Pt (Fm-3m), N trapped at a vacancy, vacancies in equilibrium, under 1 bar each of NH3 and H2, if no compound forms by RPBE on rescaled r²SCAN geometries (remark: not checked against measurements; run without spin, though r2SCAN would give the crystal moments; a site further from the vacancy may bind it more) => log10 of the solubility in N atoms per host atom (100 °C) -41.7, log10 of the solubility in N atoms per host atom (400 °C) -22.1, log10 of the solubility in N atoms per host atom (800 °C) -12.8
the reaction cyclo[CH(SiI3)CHCHCHCH]* → cyclo[CH(SiI2)CHCHCHCH]* + I* on Si-terminated MnP-type RhSi(011) (axes b < a < c) by RPBE//rev-vdW-DF2 (remark: not checked against measurements) => reaction energy (each species adsorbed separately) -1.48 eV
amorphous SiO₂ with 4.1×10¹⁴ OH/cm², reaction O-[C8H11O2Si]* + HfCl4 → O-HfCl3* + [C8H11O2Si]Cl at a full inhibitor layer of trimethoxy(phenyl)silane (bound by SiPh(OMe)3 + H* → SiC8H11O2* + CH4O; 2.1 per nm²), less one molecule per cell,, 1.45 nm² cell by rev-vdW-DF2//r²SCAN+rVV10 (remark: not checked against measurements; one patch of a glass that a learned potential made; the reference layer relaxed to a lower form; the slab has a lower form) => transition-state energy (relative to the separated reactants) 1.05 eV, activation barrier (from the adsorbed state) 2.19 eV, reaction energy (from the separated reactants to the adsorbed products) 0.16 eV, reaction energy (from the separated reactants to the separated products) 1.11 eV
an extra Ru atom in hydrogenated amorphous silicon carbonitride (SiCN:H) with 21% H, mean over cells' lowest sites by HSE06 on r²SCAN geometries (remark: not checked against measurements; the glass is a bond-switching model; charge or spin leaves the guest in some cells; the guest binds to a flaw of the glass in some cells; this method may prefer other sites) => transition level above valence band (+3/+2) 0.03 eV
atomic Cl adlayer on the Ni/Si-terminated NiSi(010) surface (b < a < c), 1.16 nm² cell by rev-vdW-DF2 (remark: not checked against measurements; at best metastable in rev-vdW-DF2) => mean formation energy per adsorbate (13.9 per nm², against Cl2(g)) -1.09 eV
hydroxylated wurtzite ZnO(0001) (5.6 bridging OH/nm²), surface O atom (bonded to 3 Zn, and to Zn of the adsorbate; level with the adsorbate-free surface's top heavy atom) beside the adsorbed product of the step O-H* + ZnEt2 → O-ZnEt* + C2H6, coverage 0.92 per nm² by PBEsol ΔSCF on r²SCAN+rVV10 geometries (remark: its lab check passed, but had no case like this; the slab has an unscreened polarization field; the slab's own field lowers the top's lines by roughly 0.2 eV against the substrate's; the product may have lower forms) => core-level O 1s binding energy (from the vacuum level of the adsorbate-free surface, calibrated to one measured line) 532.84 eV, core-level O 1s binding-energy shift (relative to the substrate's own line) -0.69 eV
gas-phase dissociation InH2(OiPr)⁻ → InH2 + OiPr⁻ by ωB97M-V//ωB97X-D3(BJ) (remark: not checked against measurements) => dissociation energy at 0 K 2.37 eV
cubic CoSi (cobalt monosilicide) (#198), C interstitial, most stable site, C next to 2 Si and 3 Co by r2SCAN meta-GGA (remark: rough, from a coarse k-mesh) => relaxation volume 10.8 Å³
metal-ferroelectric-metal stack of (001)-oriented P4mm PbTiO₃ and Al(001) electrodes at zero bias, 17 cation planes thick, ending in PbO, fcc Al strained to fit the film, abrupt single-domain model by r²SCAN+rVV10 (remark: not checked against measurements; a band edge is near the Fermi level in r2SCAN+rVV10, so carriers may spill into the film) => out-of-plane zero-field polarization of the structure in the film's middle 88.5 μC/cm²
amorphous MoO3 with 4.1 OH per nm² (a model of molybdenum's native oxide), reaction O-H* + Ru(tmm)(CO)3 → O-Ru(CO)3(tmm·H)* (Ru(tmm)(CO)3 = tricarbonyl(trimethylenemethane)ruthenium) at a full inhibitor layer of (dimethylamino)trimethylsilane (bound by SiMe3(NMe2) + H* → SiC3H9* + C2H7N; 2.7 per nm²), 1.46 nm² cell by r²SCAN+rVV10 (remark: a surface atom is drawn up, over an unknown barrier; an unconfirmed saddle; one patch of a glass that a learned potential made) => reacting H-C distance at the transition state 2.02 Å, reacting Ru-O distance at the transition state 2.78 Å, reacting O-H distance at the transition state 0.98 Å, reacting Ru-C distance at the transition state 3.20 Å
InGaZnO₄ quenched into the amorphous state at 3 K ps⁻¹, O atom (bonded to 2 In, 1 Ga and 1 Zn; 3.70 Å from the defect) at an O vacancy holding one H (charge -1; as H on metal; the missing O was bonded to 1 In, 1 Ga and 2 Zn; nearest metals Ga at 1.7 Å, Zn at 1.9 Å, In at 2.4 Å, Zn at 2.5 Å and Ga at 3.5 Å) by HSE06 on r²SCAN geometries (remark: such values missed their lab check; a learned potential made the glass; it may ionize in a larger cell; metals trap two of the electrons, and in HSE06 such forms are almost never as stable as charge +1) => quadrupole coupling C_Q of ¹⁷O -2.72 MHz
Sb_2O≡Ga• centre near the interface of Al₂O₃ on Ga-terminated GaSb(001), 0.0 Å into the GaSb from interface 1, the upper cation-terminated (001) face of GaSb against Al2O3 by r2SCAN meta-GGA (remark: one site in one model; shallow levels aren't counted) => stable charge with the Fermi level at the VBM of GaSb 1 e, stable charge with the Fermi level at the CBM of GaSb -1 e